* Y3Sc4N7 (space group R-3m), ordered, space group R-3m, 29% unlike pairs: SCAN (remark: doubtful: it includes the strain energy of another functional's geometry) energy per atom referenced to the R3m atomic arrangement -0.208 meV per atom
* Sc4In3N7 (space group R-3m), R-3m order with 29% unlike pairs: WC energy per atom referenced to the R3m atomic arrangement 0.656 meV per atom
* ordered InP0.5As0.5 (space group P-4m2): PBEsol energy per atom referenced to the R3m atomic arrangement -1.255 meV per atom
* Al2NP (space group P-4m2), ordered, space group Pm, 67% unlike pairs: r2SCAN (remark: doubtful: it includes the strain energy of another functional's geometry) energy per atom referenced to the R3m atomic arrangement -66.18 meV per atom
* ordered AlSb0.5P0.5 (space group Ima2): MACE-MPA-0 (machine-learned potential) energy per atom referenced to the R3m atomic arrangement -2.077 meV per atom
* CuAu-ordered GaAlAs2 (space group P-4m2): PBEsol (remark: doubtful: it includes the strain energy of another functional's geometry) energy per atom referenced to the R3m atomic arrangement 1.110 meV per atom